P21/c monoclinic phase of Hf0.5Zr0.5O2 with Y dopants on 12.5% of cation sites and Ta co-dopants on 12.5%, stress-free, Hf12Zr12Y4Ta4O64 SQS supercell, one configuration; DFT-LDA (remark: not checked against measurements); energy relative to the polar Pca21 phase: -28.2 meV per formula unit
ZrO2 + 12.5 at.% Lu + 12.5 at.% Ta (cation basis), orthorhombic Pbca, antipolar, stress-free, Zr24Lu4Ta4O64 SQS supercell, one configuration; HSE06 on r²SCAN+rVV10 geometries (remark: not checked against measurements); energy relative to the polar Pca21 phase: -7.1 meV per formula unit
t-ZrO2 (space group P42/nmc) co-doped with 6.25% Y and 3.12% Si on cation sites plus 1.56% compensating V_O per O site, stress-free, Zr29Y2SiO63 SQS supercell, one configuration; r²SCAN+rVV10 (remark: this method missed its lab check); energy relative to the polar Pca21 phase: -30.9 meV per formula unit
tetragonal (P42/nmc) ZrO2 with Sn on 25% of the cation sites, stress-free, one quasi-random Zr24Sn8O64 cell; r2SCAN meta-GGA (remark: the same calculation in r2SCAN+rVV10 missed its lab check; the tetragonal cell is distorted, and is tetragonal only on average); energy relative to the polar Pca21 phase: 13.6 meV per formula unit
Mn-doped m-HfO2 (P21/c), 3.12 cat% Mn, with 1.56% compensating O vacancies, stress-free, Hf31MnO63 SQS supercell, one configuration; r2SCAN meta-GGA (remark: not checked against measurements); energy relative to the polar Pca21 phase: -61.1 meV per formula unit
Sm-doped m-Hf0.5Zr0.5O2 (P21/c), 12.5 cat% Sm, with 3.12% compensating O vacancies, stress-free, Hf14Zr14Sm4O62 SQS supercell, one configuration; r²SCAN+rVV10 (remark: not checked against measurements; the polar phase is strongly distorted); energy relative to the polar Pca21 phase: -9.2 meV per formula unit
tetragonal (P42/nmc) Hf0.5Zr0.5O2 with Si on 3.12% of the cation sites and uncompensated vacancies on 1.56% of the O sites, stress-free, one quasi-random Zr16Hf15SiO63 cell; HSE06 on r²SCAN+rVV10 geometries (remark: the same calculation in r2SCAN+rVV10 missed its lab check); energy relative to the polar Pca21 phase: 13.0 meV per formula unit
t-phase ZrO2 (P42/nmc) with 6.25% Mn (cation-site basis) and 3.12% compensating O vacancies (O-site basis), stress-free, Zr30Mn2O62 SQS supercell, one configuration; DFT-LDA (remark: the same calculation in r2SCAN+rVV10 missed its lab check); energy relative to the polar Pca21 phase: -26.2 meV per formula unit
lanthanum-doped tetragonal ZrO2 (P42/nmc), 6.25% of cation sites, with O vacancies on 1.56% (compensating) plus 1.56% (uncompensated) of O sites, stress-free, Zr30La2O62 SQS supercell, one configuration; r2SCAN meta-GGA (remark: the same calculation in r2SCAN+rVV10 missed its lab check); energy relative to the polar Pca21 phase: -4.3 meV per formula unit
HfO2 + 6.25 at.% Al + 6.25 at.% Ta (cation basis), orthorhombic Pbca, antipolar, stress-free, Hf28Al2Ta2O64 SQS supercell, one configuration; DFT-LDA (remark: not checked against measurements); energy relative to the polar Pca21 phase: -3.3 meV per formula unit
antipolar HfO2 (orthorhombic, Pbca, No. 61) with site occupancies of 6.25% Sc (cation) and 3.12% F (anion), stress-free, Hf30Sc2O62F2 SQS supercell, one configuration; r²SCAN+rVV10 (remark: not checked against measurements); energy relative to the polar Pca21 phase: -18.2 meV per formula unit
nonpolar orthorhombic Pbcn HfO2 co-doped with 12.5% La on the cation sublattice and 6.25% F on the anion sublattice, stress-free, Hf28La4O60F4 SQS supercell, one configuration; r2SCAN meta-GGA (remark: not checked against measurements); energy relative to the polar Pca21 phase: 2.9 meV per formula unit
tetragonal (P42/nmc) HfO2 with Al on 6.25% of the cation sites, compensating vacancies on 1.56% of the O sites and uncompensated vacancies on 1.56% of the O sites, stress-free, one quasi-random Hf30Al2O62 cell; DFT-LDA (remark: the same calculation in r2SCAN+rVV10 missed its lab check; the tetragonal cell is distorted, and is tetragonal only on average); energy relative to the polar Pca21 phase: 28.0 meV per formula unit
antipolar Pbca phase of HfO2 with Pb substituted on 9.38% of the cation sites and 4.69% of the O sites vacant for charge compensation, stress-free, Hf29Pb3O61 SQS supercell, one configuration; r²SCAN+rVV10 (remark: not checked against measurements); energy relative to the polar Pca21 phase: -3.9 meV per formula unit
antipolar orthorhombic (Pbca) ZrO2 with Ce on 18.8% of the cation sites, stress-free, one quasi-random Zr26Ce6O64 cell; r²SCAN+rVV10 (remark: not checked against measurements); energy relative to the polar Pca21 phase: -1.0 meV per formula unit
nonpolar orthorhombic Pbcn polymorph of Hf0.5Zr0.5O2 at an Ti cation fraction of 18.8%, stress-free, Hf13Zr13Ti6O64 SQS supercell, one configuration; DFT (PBEsol) (remark: not checked against measurements); energy relative to the polar Pca21 phase: 27.5 meV per formula unit
monoclinic (P21/c) Hf0.5Zr0.5O2 with La on 6.25% of the cation sites and Ta on 6.25% of the cation sites, stress-free, one quasi-random Hf14Zr14La2Ta2O64 cell; r²SCAN+rVV10 (remark: not checked against measurements); energy relative to the polar Pca21 phase: -19.8 meV per formula unit
Mo-doped monoclinic Hf0.5Zr0.5O2 (P21/c) with 12.5% of cation sites doped and charge-compensating cation vacancies on 6.25% of cation sites, stress-free, Zr14Hf12Mo4O64 SQS supercell, one configuration; r²SCAN+rVV10 (remark: not checked against measurements); energy relative to the polar Pca21 phase: -71.7 meV per formula unit
antipolar Pbca phase of Hf0.5Zr0.5O2 with Dy substituted on 12.5% of the cation sites and 3.12% of the O sites vacant for charge compensation, stress-free, Hf14Zr14Dy4O62 SQS supercell, one configuration; r²SCAN+rVV10 (remark: not checked against measurements); energy relative to the polar Pca21 phase: -2.0 meV per formula unit
antipolar orthorhombic (Pbca) ZrO2 with Si on 6.25% of the cation sites, with the dopants filling adjacent cation planes in turn, normal to the polar phase's c axis, relaxed lattice, Zr30Si2O64 simulation cell; HSE06 on r²SCAN+rVV10 geometries (remark: not checked against measurements); energy relative to the polar Pca21 phase: 2.4 meV per formula unit
HfO2 in the monoclinic P21/c phase with cation-site fractions of 6.25% La and 3.12% Ce and a compensating O-site vacancy fraction of 1.56%, stress-free, Hf29La2CeO63 SQS supercell, one configuration; DFT (PBEsol) (remark: not checked against measurements); energy relative to the polar Pca21 phase: -28.7 meV per formula unit
antipolar orthorhombic (Pbca) Hf0.5Zr0.5O2 with Lu on 6.25% of the cation sites and compensating vacancies on 1.56% of the O sites, stress-free, one quasi-random Hf15Zr15Lu2O63 cell; DFT (PBEsol) (remark: not checked against measurements); energy relative to the polar Pca21 phase: -10.8 meV per formula unit
antipolar orthorhombic (Pbca) HfO2 with Gd on 6.25% of the cation sites and Ta on 6.25% of the cation sites, stress-free, one quasi-random Hf28Gd2Ta2O64 cell; DFT (PBEsol) (remark: not checked against measurements); energy relative to the polar Pca21 phase: -16.3 meV per formula unit
Fe-doped m-HfO2 (P21/c), 6.25 cat% Fe, with 1.56% compensating O vacancies, stress-free, Hf30Fe2O63 SQS supercell, one configuration; DFT-LDA (remark: not checked against measurements); energy relative to the polar Pca21 phase: -53.0 meV per formula unit
non-polar orthorhombic (Pbcn) HfO2 with Si on 3.12% of the cation sites and uncompensated vacancies on 1.56% of the O sites, stress-free, one quasi-random Hf31SiO63 cell; r2SCAN meta-GGA (remark: not checked against measurements); energy relative to the polar Pca21 phase: 30.9 meV per formula unit
monoclinic (P21/c) ZrO2 with Y on 6.25% of the cation sites and compensating vacancies on 1.56% of the O sites, with the dopants filling adjacent cation planes in turn, normal to the polar phase's b axis, stress-free, Zr30Y2O63 cell; r2SCAN meta-GGA (remark: not checked against measurements); energy relative to the polar Pca21 phase: -43.2 meV per formula unit
tetragonal Hf0.75Zr0.25O2 in P42/nmc with non-compensating O vacancies at 3.12% of the O sites, stress-free, Hf24Zr8O62 SQS supercell, one configuration; DFT (PBEsol) (remark: the same calculation in r2SCAN+rVV10 missed its lab check); energy relative to the polar Pca21 phase: 56.3 meV per formula unit
non-polar orthorhombic (Pbcn) HfO2 with Sn on 25% of the cation sites, stress-free, one quasi-random Hf24Sn8O64 cell; DFT-LDA (remark: not checked against measurements); energy relative to the polar Pca21 phase: 27.9 meV per formula unit
antipolar orthorhombic (Pbca) ZrO2 with Ga on 6.25% of the cation sites and compensating vacancies on 1.56% of the O sites, stress-free, one quasi-random Zr30Ga2O63 cell; r²SCAN+rVV10 (remark: not checked against measurements); energy relative to the polar Pca21 phase: 4.5 meV per formula unit
antipolar orthorhombic (Pbca) Hf0.5Zr0.5O2 where W fills 12.5% and charge-compensating vacancies fill 6.25% of the cation sites, stress-free, Zr14Hf12W4O64 SQS supercell, one configuration; HSE06 on r²SCAN+rVV10 geometries (remark: not checked against measurements; the polar phase is strongly distorted); energy relative to the polar Pca21 phase: 38.2 meV per formula unit
antipolar Pbca phase of ZrO2 with 3.12% of the cations replaced by Al, another 3.12% by Sc and 1.56% of the O atoms removed for charge compensation, stress-free, Zr30AlScO63 SQS supercell, one configuration; r2SCAN meta-GGA (remark: not checked against measurements); energy relative to the polar Pca21 phase: -4.7 meV per formula unit
t-Hf0.5Zr0.5O2 (space group P42/nmc) co-doped with 12.5% Gd and 6.25% Si on cation sites plus 3.12% compensating V_O per O site, stress-free, Hf13Zr13Gd4Si2O62 SQS supercell, one configuration; HSE06 on r²SCAN+rVV10 geometries (remark: the same calculation in r2SCAN+rVV10 missed its lab check; a more distorted form of the stress-free polar phase is lower; the tetragonal cell is distorted, and is tetragonal only on average); energy relative to the polar Pca21 phase: -54.5 meV per formula unit